Simulation summary

Dy4AlS2 in Cmcm, orthorhombic; r²SCAN; formation energy: -1.46 eV per atom
V5GaC2 in Immm; r²SCAN; formation energy: -0.48 eV per atom